Formula  Symmetry  System  Functional  Remark  Result  measured
Pt$_2$PdSi$_4$  R$\bar{3}$m  Ir$_{Pt}$, 1 in 8  DFT-LDA  doubtful: it includes the strain energy of another functional's geometry  substitution energy -0.06 eV  -
TiSTe  R-3m  sheet, 1 layer  optB88-vdW  -  density of states within about 0.2 eV of the Fermi level 0.509 states/eV per atom  -
In$_7$AlPAs$_7$  Pmm2  neutral V$_{As}$ (site 2 of 7), 32-atom cell  vdW-DF-cx  doubtful  net spin moment of the cell 0.021 μB; largest spin moment on one atom 0.003 μB  -
AgLiCdSiSe4  I-4  -  PET-OMAD-S+D3(BJ) (machine-learned potential)  -  volume 23.1 Å³/atom  -
zinc-blende GaSb  F$\bar{4}$3m  Ta$_{Ga}$, 12.5% Ta  PBEsol+SOC  doubtful: the moment doesn't fit the electron count, so bands are partly filled on this k-mesh  calculated gap between filled and empty levels 0.000 eV  -
V$_2$O$_3$  C2/m  -  HSE06 hybrid DFT  -  calculated band gap 0.00 eV  V2O3 (phase not stated): band gap = 0.6 eV (approximate, insulating phase below about 150 K)
MoIr4Cu3Al4  C2  neutral Ir vacancy (next to 5 Al, 4 Cu, 2 Ir and 1 Mo), 36-atom cell, from the pure elements  DFT (PBEsol)  -  formation energy 2.44 eV  -
HfZr$_2$  P6/mmm  (11$\bar{2}$0)-oriented surface, 9.9 Å film  r2SCAN meta-GGA  -  surface energy 1.94 J/m2  -
AgCu8In3  Cm  neutral In vacancy (next to 3 Ag, 12 Cu and 1 In), 36-atom cell  MS0  -  density of states within about 0.4 eV of the Fermi level 0.355 states/eV per atom  -
Sc$_6$GeSe$_2$S$_3$  C2/m  (010)-oriented surface, 16.8 Å film  DFT (PBEsol)  -  surface energy 1.01 J/m2  -
Fe$_4$ZnGaC$_2$  P$\bar{6}$m2  neutral V$_{Zn}$, 32-atom cell, from the pure elements  r2SCAN meta-GGA  doubtful: it includes the strain energy of another functional's geometry  formation energy 1.34 eV  -
MgCd2ZnTe4  Pmm2  Be substituting for Mg, 1 in 4  r2SCAN+rVV10  -  substitution energy 1.34 eV  -
Zr2PdGa  P4/mmm  -  OFR2  doubtful: it includes the strain energy of another functional's geometry  formation energy -0.59 eV/atom  -
Au$_3$Sn$_4$  C2/m  (100)-oriented surface, 11.3 Å film  HSE06 hybrid DFT  -  work function 4.32 eV  -
Ag2S3  Fdd2  (100) surface, 6.0 Å film  r2SCAN meta-GGA  -  surface energy 0.42 J/m2  -
Fe$_3$Co$_2$Pt$_4$Ni  Pmm2  (110)-oriented surface, 8.6 Å film  HSE12s  -  density of states within about 0.2 eV of the Fermi level 0.298 states/eV per atom; spin polarisation near the Fermi level -24.75 %; largest spin moment on one atom 3.636 μB  -